Computed values

We ran r²SCAN on tetragonal In5IrSc [P4/mmm] and found that its zz component of the Sc electric-field-gradient tensor in its principal axis system is -0.42 ×10²¹ V/m², its ηQ(Sc) is 0.00, its unsigned quadrupole coupling constant (QCC) of Sc is 2.23 MHz and its highest ν_NQR(Sc) is 0.479 MHz.
We ran r2SCAN+U on rhombohedral Np3Ba4KO12 [R-3] and found that its zz component of the K electric-field-gradient tensor in its principal axis system is -1.08 ×10²¹ V/m², its ηQ(K) is 0.00, its unsigned quadrupole coupling constant (QCC) of K is 1.58 MHz and its highest ν_NQR(K) is 0.788 MHz.
When monoclinic Ra2P2S6 [P21/c] is calculated with r2SCAN+rVV10, the zz component of the Ra electric-field-gradient tensor in its principal axis system is 14.1 ×10²¹ V/m², the ηQ(Ra) is 0.38, the zz component of the P electric-field-gradient tensor in its principal axis system is -0.82 ×10²¹ V/m² and the ηQ(P) is 0.33.
We ran r2SCAN+U on bandylite (CuBO4H4Cl) and found that its zz component of the Cu electric-field-gradient tensor in its principal axis system is -18.2 ×10²¹ V/m², its ηQ(Cu) is 0.00, its unsigned quadrupole coupling constant (QCC) of Cu is 96.6 MHz, its highest ν_NQR(Cu) is 48.3 MHz, its zz component of the H electric-field-gradient tensor in its principal axis system is 3.73 ×10²¹ V/m² and its ηQ(H) is 0.12.
When rhombohedral SnInPd4Mg2 [R-3m] is calculated with r²SCAN, the zz component of the Mg electric-field-gradient tensor in its principal axis system is -0.03 ×10²¹ V/m², the zz component of the In electric-field-gradient tensor in its principal axis system is 0.88 ×10²¹ V/m², the ηQ(In) is 0.00, the unsigned quadrupole coupling constant (QCC) of In is 16.4 MHz, the highest ν_NQR(In) is 2.74 MHz and the zz component of the Sn electric-field-gradient tensor in its principal axis system is -0.94 ×10²¹ V/m².
When monoclinic InTi3N [C2/m] is calculated with r²SCAN, the zz component of the In electric-field-gradient tensor in its principal axis system is 9.29 ×10²¹ V/m², the ηQ(In) is 0.83, the unsigned quadrupole coupling constant (QCC) of In is 173 MHz, the highest ν_NQR(In) is 27.3 MHz, the zz component of the N electric-field-gradient tensor in its principal axis system is 0.31 ×10²¹ V/m² and the ηQ(N) is 0.64.
We ran r²SCAN on Sr2Zn2O2TeSe [P3m1] and found that its zz component of the Te electric-field-gradient tensor in its principal axis system is -1.37 ×10²¹ V/m², its ηQ(Te) is 0.00, its zz component of the Se electric-field-gradient tensor in its principal axis system is -11.7 ×10²¹ V/m² and its ηQ(Se) is 0.00.
When monoclinic FeN2H6PO4 [P21/c] is calculated with r2SCAN+U, the zz component of the Fe electric-field-gradient tensor in its principal axis system is 1.04 ×10²¹ V/m², the ηQ(Fe) is 0.37, the zz component of the P electric-field-gradient tensor in its principal axis system is 0.34 ×10²¹ V/m² and the ηQ(P) is 0.93.